Simulation summary

1. baddeleyite (ZrO₂), O-site C (C(O)), charge state +2, S = 1, O site with 3 Zr neighbors at 2.09 Å on average, approximate C1 symmetry: PBEsol on HSE06 geometries (remark: this charge is never the stable one; the ground state is unsure) summed spin population Σρ(C) 1.10 electrons, summed spin population Σρ(O) 0.57 electrons, summed spin population Σρ(Zr) 0.33 electrons
2. C (Fd-3m), N on C's site next to interstitial H, charge +1, spin 1/2, about C3v symmetry: DD-PBE0 on HSE06 geometries summed spin population Σρ(C) 0.65 electrons, summed spin population Σρ(H) 0.13 electrons, summed spin population Σρ(N) 0.22 electrons
3. monoclinic HfO₂ (P2₁/c, no. 14), O-site C (C(O)), q = +3, S = 1/2, 3-fold coordinated O site with a mean Hf–O distance of 2.08 Å, approximate C1 symmetry: DD-PBE0 on HSE06 geometries summed spin population Σρ(C) 0.54 electrons, summed spin population Σρ(Hf) 0.17 electrons, summed spin population Σρ(O) 0.29 electrons
4. monoclinic Ga₂O₃, C interstitial (Cᵢ), spin-1/2 center with charge +3, near-Cs symmetry: DD-PBE0 on HSE06 geometries (remark: this charge is never the stable one) summed spin population Σρ(C) 0.58 electrons, summed spin population Σρ(Ga) 0.07 electrons, summed spin population Σρ(O) 0.35 electrons
5. zinc blende Si₀.₅Ge₀.₅, C–H defect pair (C(Si)–Hᵢ), ordered alloy, spin-1/2 defect with charge 0, symmetry close to C_3v: r2SCAN on HSE06 geometries summed spin population Σρ(C) 0.07 electrons, summed spin population Σρ(Ge) 0.61 electrons, summed spin population Σρ(H) 0.12 electrons, summed spin population Σρ(Si) 0.20 electrons
6. 4H-SiC, F–O defect pair (Fᵢ–Oᵢ), polytype 4H, defect charge 0, total spin 1/2, point group close to Cs: PBEsol on HSE06 geometries (remark: this charge is never the stable one) summed spin population Σρ(C) 0.77 electrons, summed spin population Σρ(F) 0.04 electrons, summed spin population Σρ(O) 0.06 electrons, summed spin population Σρ(Si) 0.13 electrons
7. alpha-quartz SiO₂ (P3₂21, no. 154), C–Ge defect pair (C(O)–Ge(Si)), q = -1, S = 1/2, approximately C1 symmetry: PBEsol on HSE06 geometries summed spin population Σρ(C) 0.79 electrons, summed spin population Σρ(Ge) 0.03 electrons, summed spin population Σρ(O) 0.13 electrons, summed spin population Σρ(Si) 0.04 electrons
8. A-La₂O₃, La-site C (C(La)), net charge +3, spin quantum number 1, approx. C1 local symmetry: r2SCAN on HSE06 geometries (remark: a lower, rearranged state exists; not fully relaxed) summed spin population Σρ(C) 0.00 electrons, summed spin population Σρ(La) -0.01 electrons, summed spin population Σρ(O) 2.01 electrons